Calculated properties

Crystal  Space group  System  Functional  Remark  ΔE_sub [eV]
IrSn  P3̄m1  Be incorporated on the Sn sublattice (BeSn), 1 of 18 replaced  DFT-PBEsol  -  1.22
Mn₃SnC  Pm3̄m  N incorporated on the C sublattice (NC), 1 of 7 replaced  DFT-r2SCAN  doubtful  -0.95
Cd₃Zn₄Te₇  P1  Sb incorporated on the Te sublattice (SbTe) (site 3 of 7), 1 of 14 replaced  DFT (LDA)  doubtful: it includes the strain energy of another functional's geometry  1.37
Mo2GaC MAX phase  P63/mmc  Zn substituting for Ga, 1 in 8  DFT (LDA)  doubtful: it includes the strain energy of another functional's geometry  0.38
Sc₂MnPd₉  P4/mmm  Hf incorporated on the Sc sublattice (HfSc), 1 of 4 replaced  r2SCAN+rVV10  -  -0.22
RaB₂SnO₆  R3̄  N incorporated on the O sublattice (NO), 1 of 18 replaced  r2SCAN+D3(BJ)  doubtful: it includes the strain energy of another functional's geometry  4.80
BiInS₃  Pnma  Cd incorporated on the Bi sublattice (CdBi), 1 of 8 replaced  DFT-HSE06  doubtful: it includes the strain energy of another functional's geometry  1.44
MgZnO₂  I4̄2d  Ga incorporated on the Zn sublattice (GaZn), doped at 1 in 8, biaxially strained by +0.75% in the (001) plane  DFT-PBEsol  -  0.08
PbS  P2₁/m  Au incorporated on the Pb sublattice (AuPb) (6-fold site), 1 of 16 replaced  DFT-HSE06  doubtful: it includes the strain energy of another functional's geometry  2.11
Pb₃Sn₂HgSe₆  P1̄  Al incorporated on the Pb sublattice (AlPb) (site 2 of 2), 1 of 9 replaced  rev-vdW-DF2  doubtful: it includes the strain energy of another functional's geometry  -0.26
rocksaline MgMoN₂  -  Sb incorporated on the Mg sublattice (SbMg), 1 of 8 replaced  DFT (LDA)  doubtful: it includes the strain energy of another functional's geometry  7.40
Y₂Sb  I4/mmm  Si incorporated on the Sb sublattice (SiSb), 1 of 10 replaced  r2SCAN+D3(BJ)-ATM+SOC  doubtful: it includes the strain energy of another functional's geometry  1.03
Sn₃Ge₅Si₄  Cm  C incorporated on the Ge sublattice (CGe) (site 5 of 5), 1 of 15 replaced  DFT-HSE06  doubtful  2.32
Nb₃Mo₃PtAl  R3  Hg incorporated on the Al sublattice (HgAl), 1 of 4 replaced  r2SCAN+SOC  doubtful: it includes the strain energy of another functional's geometry  1.56
Fe₂Pt₂PdNi₃  P4mm  Zn incorporated on the Ni sublattice (ZnNi) (next to 4 Fe, 6 Ni and 2 Pd), 1 of 12 replaced  DFT-PBEsol  -  -0.23
Mg₂ScTi₃S₈  R3̄m  Se incorporated on the S sublattice (SeS) (next to 1 Mg and 3 Ti), 1 of 16 replaced  r2SCAN+SOC  -  0.47
CoTe  P4/nmm  Fe substituting for Co, 1 in 16  PET-OMat-S (machine-learned potential)  doubtful: it includes the strain energy of another functional's geometry  0.91
gamma-Ti₃O₅  -  Ru incorporated on the Ti sublattice (RuTi) (site 2 of 2), 1 of 12 replaced  GAM  doubtful: it includes the strain energy of another functional's geometry  4.01
NaLiBe₂P₂  P3̄m1  Al incorporated on the Be sublattice (AlBe), 1 of 8 replaced  DFT-r2SCAN  -  1.11
YB6  Pm-3m  Ru substituting for Y, 1 in 8  DFT (LDA)  doubtful: it includes the strain energy of another functional's geometry  5.20
Ca₂TiIr₃  P6₃/mmc  Ta incorporated on the Ti sublattice (TaTi), 1 of 6 replaced  DFT-PBEsol  -  0.33
cubic Laves phase TaCr₂  -  Mo incorporated on the Ta sublattice (MoTa), 1 of 8 replaced  LAK  doubtful: it includes the strain energy of another functional's geometry  0.89
Sc₅InAl₂  I4/mcm  Lu incorporated on the Sc sublattice (LuSc) (6-fold site), 1 of 20 replaced  r2SCAN+SOC  doubtful: it includes the strain energy of another functional's geometry  0.17
Y₃Ni₂AuIn₃  P31m  La incorporated on the Y sublattice (LaY), 1 of 9 replaced  SOGGA  -  0.20
Ta₃Al₂C  P4₁32  Pb incorporated on the Al sublattice (PbAl), 1 of 8 replaced  MACE-MPA-0 (machine-learned potential)  -  2.18
Si  Ia3̄  Ti at a substitutional site (TiSi), 1 of 64 replaced  MACE-MPA-0 (machine-learned potential)  -  0.69
In₃Al₅P₆As₂  Pm  Hf incorporated on the In sublattice (HfIn) (site 2 of 3), 1 of 6 replaced  SevenNet-l3i5+D3(BJ) (machine-learned potential)  -  -0.45
Ga₇N₂P₂As₃  P1  C incorporated on the N sublattice (CN) (site 2 of 2), 1 of 4 replaced  DFT-HSE06  doubtful: it includes the strain energy of another functional's geometry  1.99
Zn₆S₂Se₃Te  Cm  P incorporated on the Se sublattice (PSe) (site 2 of 3), 1 of 9 replaced  DFT (LDA)  doubtful: it includes the strain energy of another functional's geometry  1.58
TiSiC₂  Pmc2₁  Sc incorporated on the Ti sublattice (ScTi), 1 of 8 replaced  TM  -  0.70
Li₃SbS₄  I4̄2m  W incorporated on the Sb sublattice (WSb), 1 of 8 replaced  DFT-r2SCAN  -  -0.41
La₄Ti₃O₁₂  R3̄  Au incorporated on the Ti sublattice (AuTi) (site 1 of 2), 1 of 6 replaced  DFT-r2SCAN  -  11.27